DFT results

## fluorinated m-HfO2(001) with 7.6 bridging F/nm², P atom (bonded to 3 H, and to Hf of the surface) of intact adsorbed PH3, at a coverage of 0.95/nm²
r²SCAN+rVV10 results
remark: one of several forms of this termination; the surface is metastable, as it has a lower form
bond length d(P-H): 1.41 Å
P–Hf(surf) bond length: 2.83 Å
vertical distance above the highest heavy atom of the adsorbate-free surface: 1.5 Å